Crystal, Symmetry, Case, Functional, Remark, Result
rhombohedral Co6 Nb1 Ta6 (101̄1), "R3̄m, #166", slab thickness = 4.2 Å, DFT-PBEsol, -, average DOS within approximately ±0.2 eV of the Fermi level 1.247 states/eV per atom; near-E_F spin polarization -1.99 %; maximum spin magnetic moment on a single atom 0.592 μ_B
tetragonal Cu4 Mo1 Pt5 (101), "P4/mmm, #123", slab thickness = 10.9 Å, DFT-HSE06, -, average DOS within approximately ±0.2 eV of the Fermi level 0.428 states/eV per atom
tetragonal Ba1 Si2 Zn2 (100), "I4/mmm, #139", slab thickness = 4.4 Å, BEEF-vdW, -, average DOS within approximately ±0.2 eV of the Fermi level 0.367 states/eV per atom
tetragonal As1 Nb2 Ta1 (100), "I4̄, #82", slab thickness = 10.3 Å, DFT-HSE06, -, average DOS within approximately ±0.2 eV of the Fermi level 0.519 states/eV per atom
trigonal C3 Si2 Ta1 (112̄0), "P3m1, #156", slab thickness = 7.0 Å, DFT-r2SCAN, -, average DOS within approximately ±0.2 eV of the Fermi level 0.333 states/eV per atom
monoclinic Cu4 La3 Ru2 (001), "C2/m, #12", slab thickness = 8.0 Å, DFT-HSE06, -, average DOS within approximately ±0.2 eV of the Fermi level 0.339 states/eV per atom
trigonal Cd1 Sb2 (0001), "P3̄m1, #164", slab thickness = 5.5 Å, DFT (LDA), doubtful, average DOS within approximately ±0.2 eV of the Fermi level 0.800 states/eV per atom
Ag2In3, C2/m, "(110) surface, 9.0 Å film", TM, doubtful, average DOS within approximately ±0.2 eV of the Fermi level 0.354 states/eV per atom
monoclinic Ir1 La1 O4 (001), "P2₁/c, #14", slab thickness = 11.1 Å, BEEF-vdW, -, average DOS within approximately ±0.2 eV of the Fermi level 0.581 states/eV per atom
IrGaGe2, Cmcm, "(001) surface, 11.7 Å film", DFT-HSE06, -, average DOS within approximately ±0.2 eV of the Fermi level 0.277 states/eV per atom
C4 Ta1 V5, -, "(100)-oriented film, with a thickness of about 12 Å, orientation given in the ordered crystal's own axes", DFT-PBEsol, -, average DOS within approximately ±0.2 eV of the Fermi level 0.842 states/eV per atom
tetragonal Ir4 Ni5 (110), "I4/mmm, #139", slab thickness = 11.0 Å, r2SCAN+rVV10, -, average DOS within approximately ±0.2 eV of the Fermi level 1.560 states/eV per atom
BaInGa2Ge, C2, "(100) surface, 7.2 Å film", DFT-HSE06, doubtful, average DOS within approximately ±0.2 eV of the Fermi level 0.225 states/eV per atom
orthorhombic Cu2 In1 Sn1 (100), "Pmmn, #59", slab thickness = 8.1 Å, DFT (LDA), doubtful, average DOS within approximately ±0.2 eV of the Fermi level 0.465 states/eV per atom
Mg2PtSn, P63/mmc, "(0001) surface, 12.6 Å film", DFT-r2SCAN, doubtful, average DOS within approximately ±0.2 eV of the Fermi level 0.295 states/eV per atom
tetragonal Cu3 Ni1 (110), "P4/mmm, #123", slab thickness = 8.8 Å, DFT (LDA), -, average DOS within approximately ±0.2 eV of the Fermi level 0.704 states/eV per atom